First-principles data

CdGaAlS4 [No. 82] was studied in PBEsol, with HSE06's band energies, where its weighted electron mobility equals 28 cm²/(V s) and its electron mobility along c, where the crystal is tetragonal, trigonal or hexagonal equals 200 cm²/(V s).